DFT results

| Crystal | Space group | Functional | Mean imaginary relative permittivity ε″ due to interband transitions in the 800–2500 nm range | Volume-normalized absorption cross-section of a small spherical particle in water, averaged over λ = 700–1350 nm [μm² per μm³] | Volume-normalized absorption cross-section of a small spherical particle in water, averaged over λ = 400–700 nm [μm² per μm³] |
|---|---|---|---|---|---|
| GeOsSc | #189 | DFT (r2SCAN) | 10.3 | 2.32 | 9.2 |
| AlCo6Mn5 | #65 | DFT (r2SCAN) | 32.6 | 7.66 | 8.4 |